Crystal; Symmetry; Case; Method; Remark; Defect formation energy [eV]
TiPd8; I4/mmm; neutral N interstitial, 27-atom cell, Pd-rich; MACE-MPA-0 (machine-learned potential); -; 0.63
Y2HfP3; P-3m1; neutral Y vacancy defect, 24-atom simulation cell, with respect to the elemental phases; OFR2; doubtful: it includes the strain energy of another functional's geometry; 5.25
ZrTaC2; P3m1; neutral C vacancy defect (site 3 of 6), 36-atom simulation cell, with respect to the elemental phases; MS-PBEl; doubtful: it includes the strain energy of another functional's geometry; 0.33
MgAg14Al; Amm2; neutral Ag vacancy (site 4 of 7), 32-atom cell, from the pure elements; r²SCAN; doubtful: it includes the strain energy of another functional's geometry; 0.58